DFT results

## Co1 Ni3 Si8 (space group #221), Va_Ni⁰ defect, 24-atom simulation cell, with respect to the elemental phases
MACE-MPA-0 (machine-learned potential) results
defect formation energy: 2.47 eV

## rock-salt ScN (space group Fm-3m), neutral C interstitial, 32-atom cell, Sc-rich
DFT (PBEsol) results
defect formation energy: 5.25 eV

## Cd6 S3 Se2 Te1 (space group #8), Va_Se⁰ defect (site 1 of 2), 36-atom simulation cell, with respect to the elemental phases
PET-OMat-S+D3(BJ) (machine-learned potential) results
defect formation energy: 2.25 eV

## rock salt PbSe (space group #225), Se_i⁰ defect, 32-atom cell, Pb-rich growth conditions
DFT (PBEsol) results
remark: doubtful
defect formation energy: 3.00 eV

## Ag2 Ba2 C1 S1 (space group #187), S_i⁰ defect, 24-atom simulation cell, with respect to the elemental phases
DFT (PBEsol) results
defect formation energy: 2.58 eV

## WMoO6 (space group P4mm), neutral Mo-on-W antisite, 32-atom cell, from the pure elements
rSCAN results
remark: doubtful: it includes the strain energy of another functional's geometry
defect formation energy: 0.90 eV

## As1 Ga1 In1 P1 (space group #156), Va_In⁰ defect, 36-atom simulation cell, with respect to the elemental phases
DFT (PBEsol) results
defect formation energy: 2.31 eV

## Hf1 Ni1 Si1 (space group #119), Va_Ni⁰ defect, biaxially strained by -0.75% in the (001) plane (ordered-cell indices), supercell of 24 atoms, chemical potentials of the pure elements
MACE-MPA-0 (machine-learned potential) results
defect formation energy: 1.28 eV

## ordered In0.8Ga0.2As (space group #160), Va_As⁰ defect (site 1 of 5), 30-atom simulation cell, with respect to the elemental phases
MACE-MPA-0+D3(BJ) (machine-learned potential) results
defect formation energy: 1.68 eV

## monoclinic KO3Cl, Va_O⁰ defect (2-fold site), 40-atom simulation cell, with respect to the elemental phases
PBE+rVV10L results
remark: doubtful: it includes the strain energy of another functional's geometry
defect formation energy: 1.08 eV

## Ag3Zn3Ge2 (space group Pmm2), neutral Ag vacancy (site 1 of 2), 32-atom cell, from the pure elements
MACE-MPA-0 (machine-learned potential) results
defect formation energy: 0.24 eV

## Ge1 O8 Si1 Sn2 (space group #35), Va_O⁰ defect (site 1 of 4), 24-atom simulation cell, with respect to the elemental phases
WC results
remark: doubtful: it includes the strain energy of another functional's geometry
defect formation energy: 3.63 eV

## PtPdSi2 (space group Pmn21), neutral Si interstitial, 32-atom cell, from the pure elements
DFT (PBE) results
defect formation energy: 3.75 eV

## Al2 In1 O6 Sc1 (space group #146), In_Al⁰ defect (site 1 of 2), 40-atom simulation cell, with respect to the elemental phases
DFT (r2SCAN) results
remark: doubtful
defect formation energy: 4.42 eV

## Al3 As6 Ga1 In2 (space group #12), Va_In⁰ defect, 36-atom simulation cell, with respect to the elemental phases
DFT (PBE) results
remark: doubtful: it includes the strain energy of another functional's geometry
defect formation energy: 0.88 eV

## Ge1 O6 Si2 (space group #5), Va_Ge⁰ defect, 36-atom simulation cell, with respect to the elemental phases
PET-OMat-S (machine-learned potential) results
defect formation energy: 12.43 eV

## Al1 N4 Sc2 Y1 (space group #3), Al_Y⁰ defect (site 2 of 2), 32-atom simulation cell, with respect to the elemental phases
DFT (PBEsol) results
remark: doubtful: it includes the strain energy of another functional's geometry
defect formation energy: 2.04 eV

## Al2 As3 Ga1 (space group #44), Al_i⁰ defect, 30-atom simulation cell, with respect to the elemental phases
r2SCAN+D3(BJ) results
remark: doubtful: it includes the strain energy of another functional's geometry
defect formation energy: 3.87 eV

## Al3 As2 P1 (space group #156), O_i⁰ defect, 36-atom simulation cell, with respect to the elemental phases
MACE-MPA-0 (machine-learned potential) results
defect formation energy: -2.18 eV

## Co1 Li1 Sc2 (space group #225), Li_Sc⁰ defect, 32-atom simulation cell, with respect to the elemental phases
DFT (PBEsol) results
defect formation energy: 1.13 eV

## Si6 Ti1 W1 Zr1 (space group #3), Va_Si⁰ defect (next to 9 Si, 1 Ti, 1 W and 3 Zr), 36-atom simulation cell, with respect to the elemental phases
DFT (PBEsol) results
defect formation energy: 2.66 eV

## α-CaF2, Ca_i⁰ defect, 24-atom cell, F-rich growth conditions
DFT (PBEsol) results
remark: doubtful: it includes the strain energy of another functional's geometry
defect formation energy: 15.56 eV

## CaCuF4 (space group I4/mcm), neutral Cu vacancy, 24-atom cell, from the pure elements
DFT (r2SCAN) results
remark: doubtful: it includes the strain energy of another functional's geometry
defect formation energy: 6.41 eV

## Ga7 Pt3 (space group #229), Va_Ga⁰ defect (7-fold site), 40-atom cell, Pt-rich growth conditions
DFT (PBEsol) results
defect formation energy: 1.32 eV

## cristobalite-type BAsO4 (space group I-4), neutral As vacancy, 30-atom cell, from the pure elements
DFT (PBEsol) results
defect formation energy: 8.57 eV

## ordered Ga0.8Al0.2As (space group #8), Va_As⁰ defect (site 3 of 5), 30-atom simulation cell, with respect to the elemental phases
PET-OMat-S (machine-learned potential) results
defect formation energy: 3.26 eV

## Hf3 Se7 Ta1 Te1 (space group #156), Va_Se⁰ defect (site 5 of 7), 36-atom simulation cell, with respect to the elemental phases
rVV10 results
defect formation energy: 3.57 eV

## β-Si3N4 (space group #176), Va_N⁰ defect (site 1 of 2), 42-atom cell, Si-rich growth conditions
DFT (PBEsol) results
defect formation energy: 3.62 eV

## Hf1 O6 Sr2 Zr1 (space group #127), Zr_Hf⁰ defect, 40-atom simulation cell, with respect to the elemental phases
DFT (PBE) results
remark: doubtful
defect formation energy: 0.47 eV

## Mg1 O3 Ti1, Mg_Ti⁰ defect in a sheet, 30-atom simulation cell, with respect to the elemental phases
DFT (PBEsol) results
defect formation energy: 6.88 eV

## simple cubic Ge (space group #221), B_i⁰ defect, 32-atom simulation cell, with respect to the elemental phases
PET-MAD-S 1.6 (machine-learned potential) results
defect formation energy: 1.96 eV

## chalcopyrite CuAlS2, Cu_Al⁰ defect, 32-atom simulation cell, with respect to the elemental phases
DFT (PBEsol) results
defect formation energy: 2.47 eV